DFT results

Q: What does optB88-vdW//rev-vdW-DF2 give for the loss of one H atom from adsorbed CH2C to the Si/Ti-terminated Ti5Si3(0001) surface, leaving CHC* and H* (remark: not checked against measurements; the program warned about an electronic state)?
A: The energy change of the surface reaction, each species adsorbed on its own is -1.76 eV.

Task: estimate the r2SCAN+rVV10//rev-vdW-DF2 result for the reaction Ni(tmeda)Cl* + AlH(CH3)2Cl* → Ni(tmeda)(CH3)Cl* + AlH(CH3)Cl* on Al/Ni-terminated NiAl(110) (tmeda: tetramethylethylenediamine) (remark: this method puts whole depositions too far uphill; a bond is so stretched that an adsorbate may be little more than its pieces).
Answer: energy change of the surface reaction, each species adsorbed on its own -0.12 eV

Q: What does optB88-vdW//rev-vdW-DF2 give for the reaction AlH3Cl* + MoO2Cl* → MoHO2Cl* + AlH2Cl* on Mo(110) (remark: this method puts whole depositions too far uphill; a bond is so stretched that an adsorbate may be little more than its pieces)?
A: The energy change of the surface reaction, each species adsorbed on its own is -0.30 eV.

Q: What does optB88-vdW//r2SCAN+rVV10 give for the reaction N-H* + HfCl4 → N-HfCl3* + HCl at a full inhibitor layer of methanesulfonic acid (bound by MeSO3H + NH2* → CH3SO3* + NH3; 3.4 per nm²), less one molecule per cell, on amorphous Si3N4 with 4.3 NH2 and 4.3 NH per nm² (1.16 nm² cell) (remark: not checked against measurements; its edge-sharing tetrahedra may be unusually reactive; one patch of a glass that a learned potential made; the slab has a lower form)?
A: The reaction energy from the separated reactants to the adsorbed products is -0.54 eV and the energy of the separated products relative to the separated reactants is -0.06 eV.

Task: estimate the RPBE//rev-vdW-DF2 result for the reaction CH2CCHCH* + O* → CH2CCHC* + OH* on Ir(111) (remark: not checked against measurements).
Answer: energy change of the surface reaction, each species adsorbed on its own 0.24 eV

Q: What does RPBE//rev-vdW-DF2 give for the HF(a) → F(a) + H(a) dissociation step on the Si-terminated (112) facet of tetragonal WSi2 (remark: not checked against measurements)?
A: The energy change of the surface reaction, each species adsorbed on its own is -2.02 eV.

Q: What does r2SCAN+rVV10 give for the reaction O-[C3H9Si]* + MoOF4 → O-MoOF3* + [C3H9Si]F at a full inhibitor layer of (dimethylamino)trimethylsilane (bound by SiMe3(NMe2) + H* → SiC3H9* + C2H7N; 2.8 per nm²) on amorphous SiO2 with 4.1 OH per nm² (1.45 nm² cell) (remark: not checked against measurements; one patch of a glass that a learned potential made; the slab has a lower form)?
A: The reaction energy from the separated reactants to the adsorbed products is -0.91 eV.

Q: What does r2SCAN+rVV10//rev-vdW-DF2 give for the reaction Si(CH3)2(N(C(CH3)(NCH(CH3)2))(CH(CH3)2))* → Si(CH3)(N(C(CH3)(NCH(CH3)2))(CH(CH3)2))* + CH3* on Cu(111) (remark: not checked against measurements)?
A: The energy change of the surface reaction, each species adsorbed on its own is 0.69 eV.

Task: estimate the r2SCAN+rVV10//rev-vdW-DF2 result for the elementary step CH2C(O)CCHCHC* + O* → CHC(O)CCHCHC* + OH* on Rh(211) (remark: not checked against measurements; the slab's lower magnetic state isn't used).
Answer: energy change of the surface reaction, each species adsorbed on its own -0.25 eV

Q: What does rev-vdW-DF2 give for the reaction cyclo[CH(SiCl3)CHCHCHCH]* → cyclo[CH(SiCl2)CHCHCHCH]* + Cl* on Si-terminated hexagonal MoSi2(10-11) (remark: not checked against measurements)?
A: The energy change of the surface reaction, each species adsorbed on its own is -1.04 eV.

Task: estimate the rev-vdW-DF2//r2SCAN+rVV10 result for the reaction Hf(NEtMe)4 → Hf(NEtMe)3* + NEtMe* (Hf(NEtMe)4 = tetrakis(ethylmethylamido)hafnium) on bare TiN(100) (1.16 nm² cell) (remark: not checked against measurements).
Answer: reaction energy from the separated reactants to the adsorbed products -1.92 eV

Task: estimate the rev-vdW-DF2 result for CCCCC* dissociation into CCCC* and C* on Ru(0001) (remark: not checked against measurements).
Answer: energy change of the surface reaction, each species adsorbed on its own -0.21 eV